When a vacuum-separated ZrO2 (101) slab containing 16 cation planes and constructed from the non-centrosymmetric orthorhombic structure (space group Pca2_1) (polar axis [001], no adsorbates, faces labeled by the initial (as-cut) polarization direction) is calculated with r²SCAN+rVV10 (remark: not checked against measurements; the film left that phase as it relaxed, and what it became depends on the search), the excess energy per surface area (mean of both faces, relative to the crystal) is 2.134 J/m², the energy relative to the bulk monoclinic (P21/c) phase is 343.4 meV per cation and the vacuum level at the polarization's positive face minus that at its negative face is 0.00 eV.

When a vacuum-separated HfO2 (001) slab containing 6 cation planes and constructed from the non-centrosymmetric orthorhombic structure (space group Pca2_1) (bulk polarization along c, both surfaces with 1 HCl adsorbed apiece per 26 Å² cell, surface polarity assigned as cleaved) is calculated with HSE06 on r²SCAN+rVV10 geometries (remark: not checked against measurements; the film left that phase as it relaxed, and what it became depends on the search), the excess energy per surface area (mean of both faces, relative to the crystal and free HCl at 0 K) is 0.266 J/m² and the energy relative to the bulk monoclinic (P21/c) phase and free HCl at 0 K is 145.0 meV per cation.

When a vacuum-separated Hf0.5Zr0.5O2 (001) slab containing 6 cation planes and constructed from the non-centrosymmetric orthorhombic structure (space group Pca2_1) (polar c axis, alternating Hf and Zr planes, 1×2 supercell, 3 F⁻ adsorbed on the positive surface and 3 O replaced by F on the negative surface per 53 Å² cell) is calculated with LDA on r²SCAN+rVV10 geometries (remark: not checked against measurements; includes the effect of the field from its faces' net charge; it may have no barrier to the lower form; only metastable), the excess energy per surface area (mean of both faces, relative to the crystal and free HF and H2O at 0 K) is 0.599 J/m² and the energy relative to the bulk monoclinic (P21/c) phase and free HF and H2O at 0 K is 208.7 meV per cation.